Simulation summary

| Compound | Space group | System | Functional | Remark | Result |
|---|---|---|---|---|---|
| elementary step SiH3Cl* → SiH3* + Cl* on CoSi(100) (Co/Si termination, PF3 precoverage 4.3 nm⁻²) | - | 1.17 nm² of surface per periodic cell | optB88-vdW//rev-vdW-DF2 | the same calculation in rev-vdW-DF2 missed its lab check on clean surfaces' barriers; it may split as it lands | activation energy from the adsorbed reactant 0.79 eV |
| w-Zn0.67Mg0.33O(0001) capacitor (Pd(111) electrodes, shorted, V = 0) | - | 8 cation layers thick, ordered alloy with minority cations in zigzag chains, fcc Pd strained to match the film, abrupt interfaces, single domain | r2SCAN+rVV10 | not checked against measurements | minimum principal strain of the electrode matched to the film (tensile positive) 1.7 %; algebraically larger principal strain of the electrode made commensurate with the film (compression negative) 1.7 % |
| α-cristobalite SiO2(101) surface with 4.9 single silanol groups per nm² | - | band of the C-C stretch of CH3 bonded to C (the lower in wavenumber of 2 such; one mode per cell) at the reacting site after the step O-H* + Ru(EtCp)(dmpd) → O-Ru(dmpd)* + EtCpH (dmpd = 2,4-dimethylpentadienyl), cell covering 1.6 square nanometres | r2SCAN+rVV10 | such values missed their lab check in r2SCAN+rVV10; the product may have lower forms | vibrational frequency in the harmonic approximation 883 cm-1 |
| SiH4 adsorbed on Si-terminated MnP-type RhSi(011) (axes b < a < c) precovered with 15.2 Si per nm² | - | 1.58 nm² of surface per periodic cell | RPBE//rev-vdW-DF2 | the same calculation in rev-vdW-DF2 missed its lab check on clean surfaces; it binds differently on the clean surface | ΔΔE_ads vs. clean surface (positive = weaker binding) 0.01 eV |
| charge-compensated Tb-doped tetragonal Hf0.5Zr0.5O2 (P42/nmc) with Tb on 18.8% of cation sites and vacancies on 4.69% of O sites | - | cell and ions relaxed to zero stress, single Hf13Zr13Tb6O61 SQS cell | HSE06 on r2SCAN+rVV10 geometries | the same calculation in r2SCAN+rVV10 missed its lab check; the polar phase is strongly distorted; a more distorted form of the stress-free polar phase is lower; the tetragonal cell is distorted, and is tetragonal only on average; nearer to cubic than to tetragonal | total energy difference with respect to the polar Pca2_1 polymorph -73.3 meV per formula unit |
| β-Si3N4(0001) slab with 6.0 NH2 and 6.0 NH surface sites per nm² | - | reaction N-H* + TiCp(NMe2)3 → N-Ti(C5H5)(NMe2)2* + HNMe2 (first ligand exchange), calculated in a cell of 1.50 square nanometers | RPBE//r2SCAN+rVV10 | not checked against measurements; includes a rearrangement after desorption | ΔE for desorption of the volatile product -1.76 eV |
| hydroxyl-terminated monoclinic HfO2(-111) with 2.3 terminal and 2.3 bridged OH per nm² | - | band of the antisymmetric Mo-O stretch of O bonded to Hf and Mo (2 modes per cell) at the reacting site before the step O-MoO2Cl* + H2O → O-MoO2(OH)* + HCl (earlier: MoO2Cl2 binds at O-H and loses Cl as HCl), cell covering 1.3 square nanometres | r2SCAN+rVV10 | - | d_avg of the bonds involved in the stretching mode 1.774 angstrom; longitudinal Cartesian force constant between the bonded atoms 31.4 eV/Å² |
| adsorbate-free Pt(111) | - | recoil ejection of Pt from the surface, one run with a 10.52 eV kick on the outermost Pt, bonded to the surface by 9 Pt-Pt bonds, 25° from the outward normal at a random open azimuth, 0.80 nm² surface cell at 0 K | r2SCAN molecular dynamics | - | PE gain (t = 19.34 fs) 0.71 eV; PE gain (t = 37.03 fs) 1.59 eV; PE gain (t = 55.63 fs) 2.46 eV; PE gain (t = 75.39 fs) 3.43 eV; PE gain (t = 100.47 fs) 4.59 eV; PE gain (t = 128.18 fs) 5.52 eV |
| an N vacancy near the interface of Si3N4 on Si(001) | - | 0.3 Å into the amorphous Si3N4 from interface 1 | DFT-HSE06 | one site in one model; shallow levels aren't counted; the defect moves or rebonds away from this site | q for all E_F within the Si band gap 1 e |
| non-crystalline In2O3 | - | In atom (neighbours O at 2.14, 2.15, 2.16, 2.18 and 2.34 Å; H at 1.96 Å; nearest metal In at 3.25 Å; 1.96 Å from the defect) at an O vacancy holding two H (charge +2; as one H on metal and a hydroxyl; the missing O was bonded to 4 In; nearest metals In at 2.1 Å, In at 2.1 Å, In at 2.4 Å, In at 2.6 Å and In at 3.5 Å) | LAK on r2SCAN geometries | such values missed their lab check, which had only other elements; a learned potential made the glass | C_Q(¹¹⁵In) 136 MHz; quadrupole asymmetry parameter η 0.50 |
| bare molybdenum (110) substrate | - | band of the C-H stretch of CH3 bonded to Mo and Si (the highest in wavenumber of 3 such; 2 modes per cell) at the reacting site after the step SiHMe3 → SiMe3* + H*, cell covering 1.1 square nanometres | DFT-PBEsol | the product may have lower forms | d_avg of the bonds involved in the stretching mode 1.103 angstrom |
| gas-phase reaction Ga(CH3)2I + HI → Ga(CH3)I2 + CH4 | - | - | transition-state theory with Eckart tunneling on PW6B95-D3(BJ)//ωB97X-D3(BJ) | the same calculation in ωB97M-V missed its lab check on rates | common logarithm of the high-pressure limiting rate coefficient in cm³ molecule⁻¹ s⁻¹ at 100 °C -18.3; common logarithm of the high-pressure limiting rate coefficient in cm³ molecule⁻¹ s⁻¹ at 200 °C -17.2; common logarithm of the high-pressure limiting rate coefficient in cm³ molecule⁻¹ s⁻¹ at 300 °C -16.5; common logarithm of the high-pressure limiting rate coefficient in cm³ molecule⁻¹ s⁻¹ at 400 °C -15.9 |
| gas-phase protolysis SiH(N(CH3)2)(NH2)2 + NH3 → Si(N(CH3)2)(NH2)3 + H2 | - | - | ωB97X-D3(BJ) | - | ΔS_rxn at 298 K and 1 bar -43.3 J/(mol K); ΔZPE of reaction -15.1 kJ mol⁻¹ |
| monoclinic WO3 with 0.9 S-for-O substitutions per nm² on its originally clean (001) facet | - | simulation cell with a 1.08 nm² cross-section parallel to the surface | HSE06//r2SCAN+rVV10 | - | valence band maximum of the slab's upper half relative to vacuum -8.45 eV; LUMO level of the upper half of the slab relative to vacuum -6.44 eV |
| bare Ir(111) | - | band of the bend of CH bonded to two C and Co (mixed with the C-C stretch of CH bonded to two C and Co; the 3rd highest in wavenumber of 6 such; 2 modes per cell) at the reacting site after the step CoCp(CO)2 → Co(C5H5)(CO)* + CO*, 1.0 nm² cell | r2SCAN+rVV10 | not checked against measurements; the product may have lower forms | out-of-plane IR intensity per cell 0.6 km/mol |
| aqueous cleavage of the Ga-O bond of Ga(OH)2(H2O)-OIn(OH)2(H2O) (a cluster model of an oxide of In, Ga, Zn or Sn, such as IGZO or ITO) by H2O2 (keeping its O-O bond) | - | 1 M etchant, 3 more waters treated explicitly, bond from the metal to the incoming group forms first | PBE0-D3(BJ)/SMD//B3LYP-D4 | this method missed its lab check; the change with temperature is unreliable; the metal has fewer neighbors than in many solids, so may react far more easily than its film; the metal may hold too few waters; ωB97M-V's barriers on metals are below measured ones; forms with a further bridge, which can be much lower, were left out | lg(k/s⁻¹) per bond from Eyring theory at 80 °C and c(etchant) = 1 mol/L 6.0 |
| α-Al2O3 | - | calcium–carbon complex (Ca_Al–C_O), charge 0, spin 1/2, about C1 symmetry, nucleus: Al with 5 O at 1.77 to 2.20 Å and 1 C at 1.94 Å, 1.94 Å from the atom with the most spin | r2SCAN on HSE06 geometries | this charge is never the stable one; the isotropic part lacks core polarization | isotropic hyperfine parameter a for ²⁷Al 94.2 MHz; ²⁷Al dipolar hyperfine coupling b (A_∥ = a_iso + 2b) 9.71 MHz |
| bare WC(0001), ending in W | - | ordered monolayer of the carboxylic acid C19H38O2 (R-COOH → RCOO* + ½ H2, R = octadecyl), molecules packed at 3.9 per nm², 2 to a cell | rev-vdW-DF2 | not checked against measurements; a carboxylate has bent over, and binds through its carbon too | average reaction energy per adsorbate (uncoated surface and gas as reference, negative = favourable) -3.43 eV; reaction energy per unit area relative to the uncoated surface and gas-phase molecules (negative = favorable) -13.4 eV/nm² |
| gas-phase ion-pair formation e⁻ + ZrCl3(hmds) → ZrCl3⁻ + hmds⁺ (rearranged) + e⁻ | - | hmds: bis(trimethylsilyl)amido | r2SCAN-D4//ωB97X-D3(BJ) | not checked against measurements; a ground state's spin is unsure | 0 K thermochemical limit for the reaction 8.92 eV |
| trigonal CTa2 | P-3m1 | vacancy-mediated iridium diffusion, Ta-site substitutional–vacancy pair, vacancy also on the Ta site | PBEsol on r2SCAN geometries | not checked against measurements; activation energies built on it missed their lab check | migration energy in the (001) plane 2.77 eV; upper limit on the migration energy for diffusion in all three dimensions 3.53 eV; maximum saddle-point energy of the dopant-moving jumps, with the lowest dopant–vacancy pair as zero 2.72 eV |
| adsorbed SiHCl2 on Si-terminated Mo3Si(110) carrying 17.0 pre-adsorbed O per nm² | - | 1.35 nm² of surface per periodic cell | rev-vdW-DF2 | the surface itself rearranges; the layer has a lower arrangement that the search missed; the search may have missed a lower arrangement of the layer; may include a further rebuilding of the surface | sum of net atomic Bader charges over the adsorbate 0.17 e; adsorbate-induced work function change -0.26 eV; highest adsorbate normal-mode frequency (harmonic approximation) 2180 cm-1 |
| cubic Ge | Fd-3m | Ag on an interstitial site at the Shockley partial with a 90° angle between Burgers vector and dislocation line, Burgers vector 1/6⟨112⟩, line along ⟨110⟩, glide plane (111), core structure: glide set, with the double-period reconstruction, one defect per 16.1 Å of line | DFT-r2SCAN | - | distance between Ag and its closest neighboring atom at the core, charge +1 2.59 angstrom; q_Löwdin(Ag) at the dislocation core, defect charge q = +1 0.74 e; distance r from the core center, most stable site, charge state +1 1.6 angstrom; excess Voronoi cell volume in the defect-free core at its preferred segregation site (charge state +1) 2.1 % |
| unpassivated Si(111)-2×2 surface with silicon adatoms | - | reaction PH2C(CH3)3(g) → PHC(CH3)3* + H* (dissociative adsorption; PHC(CH3)3 goes to the Si rest atom and H to the Si adatom) at an adatom and the nearest rest atom (bare Si and bare Si), cell cross-section 1.54 nm² parallel to the surface | rev-vdW-DF2//r2SCAN+rVV10 | r2SCAN+rVV10 missed its lab check on barriers; the path was followed in a higher electronic state | apparent activation energy (TS relative to the separated reactants) -0.79 eV; reverse barrier 1.11 eV |
| bare Ni(111) | - | etch step CH3Cl(g) → CH3 (on 3 Ni) + Cl (on 3 Ni) (CH3Cl breaking its C-Cl bond), 0.83 nm² cell | rev-vdW-DF2//r2SCAN+rVV10 | not checked against measurements | adsorption energy of the unreacted molecule (negative = exothermic) -0.47 eV; ΔE from the separated reactants to the product -1.87 eV |
| bare cubic TaN(100), distorted | - | F atom (bonded to C, and to Ta of the surface) of intact adsorbed CHF3, coverage 0.65 per nm² | RPBE ΔSCF on r2SCAN+rVV10 geometries | not checked against measurements; the thin slab distorts; the surface is metastable, as it has a lower form; the slab is probably too thin, so it may be 0.4 eV off | F 1s binding energy shift relative to F bonded to C in gas-phase CHF3 (work function of the adsorbate-free surface added) -2.23 eV |
| AlN | - | magnesium–lithium complex (Mg_Al–Li_Al), lowest-energy configuration for each charge state | DFT-HSE06 | the pair may not be bound; not checked against measurements | relaxation volume at charge -2, Fermi level at the top of the valence band 8.9 Å3; relaxation volume of the defect with charge -2, electron chemical potential at the CBM -5.1 Å3; ∂E^f/∂ε_biax, (001) plane, tensile ε > 0, q = -2, E_F = VBM -470 meV/%; rate of change of the formation energy with uniaxial-stress tensile strain along [100], q = -2, Fermi energy at the valence band edge, lowest value over orientations -169 meV/%; strain coefficient of the formation energy (tension positive) for uniaxial loading along [100] with free lateral relaxation, most positive over orientations, charge -2, Fermi level at E_V -166 meV/% |
| β-Ga2O3 | - | antimony at the gallium position (Sb_Ga), charge +1, spin 1/2, on the Ga site with 6 O at a mean 2.00 Å, about Cs symmetry, nucleus: O with 2 Ga at 1.85 Å and 1 Sb at 2.07 Å, 2.07 Å from the atom with the most spin | PBEsol on HSE06 geometries | this charge is never the stable one | isotropic ¹⁷O hyperfine constant A_iso -130 MHz; anisotropic ¹⁷O hyperfine coupling constant b (A∥ = a + 2b) -11.1 MHz; ¹⁷O quadrupole coupling constant 6.84 MHz; atomic spin population (Voronoi partitioning) 0.083 electrons |
| hexagonal La2O3 | - | yttrium–fluorine complex (Y_La–F_O), lowest-energy configuration for each charge state | DD-r2SCAN | not checked against measurements | min eig(P_ij), elastic dipole tensor, q = +1, E_F − E_VBM = 0 (positive for expansion) -4.5 eV; middle eigenvalue of the elastic dipole tensor, charge state +1, E_F at the valence band maximum (positive for lattice expansion) -3.6 eV; largest principal elastic dipole component, q = +1, Fermi level referenced to and set at the VBM (positive sign for lattice dilation) -2.7 eV |
| a-In–Ga–Zn–O with cation ratio In:Ga:Zn = 1:3:2 | - | Zn atom (bonded to 4 O; to 3 O without the defect; 3.36 Å from the defect) at interstitial H (charge +1; as a hydroxyl; nearest metals Ga at 2.4 Å, Zn at 2.6 Å, Ga at 2.7 Å, Ga at 2.9 Å and Zn at 3.0 Å) | LAK on r2SCAN geometries | such values missed their lab check; a learned potential made the glass | ⁶⁷Zn NQCC (C_Q) -36.4 MHz |
| anatase (O2Ti) | - | yttrium–yttrium complex (Y_Ti–Y_Ti), charge -1, spin 1/2, about C1 symmetry, nucleus: Ti with 6 O at 1.80 to 2.25 Å, 2.25 Å from the atom with the most spin | DFT-HSE06 | - | ⁴⁷Ti isotropic hyperfine coupling constant 1.87 MHz; dipolar hyperfine constant T for ⁴⁷Ti (A∥ = a_iso + 2T) -0.08 MHz; C_Q(⁴⁷Ti) -35.9 MHz; η 0.88; atomic spin population (Voronoi partitioning) -0.011 electrons; site-projected net spin of s character (PAW sphere) -0.001 electrons |
| zinc-blende GaP | F-43m | Mg on Ga's site next to a vacancy of P, charge -1, spin 1/2, about Cs symmetry, nucleus: Mg with 3 P at 2.52 to 2.55 Å, part of the defect, 3.28 Å from the atom with the most spin | r2SCAN on HSE06 geometries | the isotropic part lacks core polarization | ²⁵Mg isotropic hyperfine coupling constant 2.15 MHz; b(²⁵Mg) = (A∥ − a)/2 -0.51 MHz |
| reaction in water in which H2O2, acting with the F⁻ anion, oxidizes the Ge–Si bond of GeH(SiH3)2-SiH3 (a molecular model of SiGe) | - | 3 additional explicit solvent waters, etchant standard state 1 mol/L, etchant pieces together from the start, non-lowest alternative, multistep oxidation | LC-ωPBE-D3(BJ)/SMD//B3LYP-D4 | this method missed its lab check; rough, as a constrained structure stands in for a saddle; ωB97M-V's barriers for Ge and SiGe are far above those from measured etch rates | overall free-energy barrier ΔG‡ (25 °C, largest climb from the reactants or any earlier minimum) 133.3 kJ mol⁻¹ |